DFT results

- a single Co adatom on Cu(111) with a quarter monolayer of C: transition-state theory on PBEsol with r2SCAN+rVV10's prefactor (remark: not checked against measurements; the adatom is metastable, as it's lower once it enters or rearranges the surface; functionals disagree on its spin; the added element's arrangement is assumed) single-path hopping rate in the most favorable direction at 25 °C 2.3e-26 s⁻¹, single-path hopping rate in the most favorable direction at 100 °C 1.3e-18 s⁻¹, single-path hopping rate in the most favorable direction at 250 °C 8.5e-10 s⁻¹, single-path hopping rate in the most favorable direction at 400 °C 6.7e-05 s⁻¹
- single F atom adsorbed on monolayer 1T-SnS$_2$: transition-state theory on r2SCAN+rVV10 (remark: this method missed its lab check on barriers; the prefactor is assumed, and may be tenfold off) single-path hopping rate in the most favorable direction at 25 °C 36000 s⁻¹, single-path hopping rate in the most favorable direction at 100 °C 2.1e+06 s⁻¹, single-path hopping rate in the most favorable direction at 250 °C 2.2e+08 s⁻¹, single-path hopping rate in the most favorable direction at 400 °C 3.2e+09 s⁻¹
- one Al adatom on the Ir(111) surface biaxially compressed by 3%: transition-state theory on PBEsol with r2SCAN+rVV10's prefactor (remark: not checked against measurements; only a scale, as the barrier is under 3 kT) single-path hopping rate in the most favorable direction at 400 °C 2.2e+11 s⁻¹
- antimony adatom on gold (111): transition-state theory on PBEsol with r2SCAN+rVV10's prefactor (remark: the same calculation in r2SCAN+rVV10 missed its lab check on barriers) single-path hopping rate in the most favorable direction at 25 °C 1.2e+09 s⁻¹, single-path hopping rate in the most favorable direction at 100 °C 5.5e+09 s⁻¹, single-path hopping rate in the most favorable direction at 250 °C 3.2e+10 s⁻¹, single-path hopping rate in the most favorable direction at 400 °C 8.4e+10 s⁻¹